DFT results

rhombohedral ordered Mg0.5Hg0.5Se0.5Te0.5 (R3m, #160), Sb_Te defect (next to 3 Hg and 1 Mg), site fraction 1/8 | GGA-PBEsol (remark: doubtful: the moment doesn't fit the electron count, so bands are partly filled on this k-mesh) | net spin moment of the cell 0.631 μB | largest spin moment on one atom 0.096 μB
hexagonal CuCaP (P63/mmc, #194), (11-20) surface plane, d_slab = 8.0 Å | optB88-vdW | ionization potential 3.6 eV
TaNbAl6 (C2/m) | r²SCAN (remark: doubtful: it includes the strain energy of another functional's geometry) | energy of formation -0.4 eV per atom
cubic Rb2SbCl6 (Fm-3m, #225), (111) surface plane, d_slab = 5.8 Å | r2SCAN+rVV10 | work function 5.2 eV
trigonal ordered Ba0.5Ca0.5ReH9 (P-3m1, #164) | GGA-PBE | energy of formation -0.2 eV per atom
trigonal ordered WS0.5Se1.5 (P3m1, #156), O_i (q = 0) defect, calculated in a cell of 24 atoms | PBE+D3(BJ) | largest shift of a host atom 0.104 Å
monoclinic ordered Si0.5Ge2.5N4 (Pm, #6), Si_Ge (q = 0) defect (site 2 of 5), 28-atom supercell, elemental reference states | LDA (remark: doubtful: it includes the strain energy of another functional's geometry) | defect formation energy -2.1 eV
rhombohedral Si2CGe (R3m, #160), (11-20) surface plane, d_slab = 3.5 Å | GGA-PBEsol | electron affinity 4.2 eV
WSiC2 (P63mc), Bi substituting for Si, 1 in 8 | GGA-PBEsol | density of states within about 0.4 eV of the Fermi level 0.384 states/eV per atom
rhombohedral GeSi5C5Sn (R3, #146), B_Si defect (site 2 of 3), site fraction 1/10 | PBE+D3 (remark: doubtful: it includes the strain energy of another functional's geometry) | substitution energy 1.4 eV
tetragonal TiTa2C3 (I4/mmm, #139), v_Ti (q = 0) defect, 30-atom supercell, elemental reference states | GGA-PBEsol | defect formation energy 6.1 eV
monoclinic Ag2Mo3 (C2/m, #12), (100) surface plane, d_slab = 13.6 Å | r²SCAN | density of states within about 0.2 eV of the Fermi level 0.645 states/eV per atom